Computed values

Al3Sc (space group Pm-3m), Ti on Sc's site by PBEsol on r2SCAN geometries (remark: not checked against measurements) → Ti impurity formation energy, referenced to bulk Ti and bulk Sc 0.40 eV